Calculated properties

Crystal & Space group & Case & Functional & Remark & Result \\
\hline
bare m-ZrO$_{2}$($\bar{1}$11) surface & - & C atom (bonded to H and 2 C; one of 5 alike) of intact adsorbed aniline, coverage 0.75 per nm² & HSE06 ΔSCF on r²SCAN+rVV10 geometries & its lab check passed, but had no case like this & binding energy E$_{b}$ of the carbon 1s level with respect to the vacuum level of the surface without adsorbates (calibrated to one measured line) 290.10 eV \\
surface decomposition of AlH(CH$_{3}$)$_{2}$Br* to Al(CH$_{3}$)$_{2}$Br* + H* on the Al termination of Al$_{3}$Ti(110) & - & - & harmonic transition-state theory on RPBE//rev-vdW-DF2 & an adsorbate has partly split & base-10 logarithm of the per-site reverse rate constant in s⁻¹ at 300 °C and unit coverages 12.4 \\
amorphous MoO$_{3}$ with 4.1 OH/nm² (model of the native oxide on Mo) & - & reaction C3H9OSi* + H2O → C3H10OSi + OH* at a full inhibitor layer of (dimethylamino)trimethylsilane (bound by SiMe3(NMe2) + H* → SiC3H9* + C2H7N; 2.7 per nm²), 1.46 nm² cell & r²SCAN+rVV10 & one patch of a glass that a learned potential made & d_O-Mo (new bond, product state) 1.94 angstrom \\
IGZO & R3m, No. 160 & substitutional Co on the Ga site, ordered model, neutral, 2 unpaired electrons, 1e20 defects/cm³ & r²SCAN + T-matrix and Boltzmann transport & this method missed its lab check; leaves out scattering by the defect's spin or reorientation; the real, disordered material conducts heat much less well & average inverse relaxation time for phonon-defect scattering at 0.5 THz (mass term only) 0.00013 ns⁻¹; average inverse relaxation time for phonon-defect scattering at 1 THz (mass term only) 0.0021 ns⁻¹; average inverse relaxation time for phonon-defect scattering at 1.5 THz (mass term only) 0.011 ns⁻¹; average inverse relaxation time for phonon-defect scattering at 2 THz (mass term only) 0.033 ns⁻¹; average inverse relaxation time for phonon-defect scattering at 3 THz (mass term only) 0.065 ns⁻¹; average inverse relaxation time for phonon-defect scattering at 4 THz (mass term only) 0.36 ns⁻¹ \\